Computed values

r2SCAN gives HfRh₆Zn₅ in Cmmm, #65 a ħω_p (intraband, unscreened) of 4.76 eV, a smallest principal value of unscreened ħω_p of 4.30 eV, a lowest plasmon excitation energy of 13.95 eV, a fraction of incident sunlight absorbed by an opaque specimen of 42 %, a visible light transmittance of a 10 nm film of 26 % and a hyperbolic bandwidth of 0.00 eV.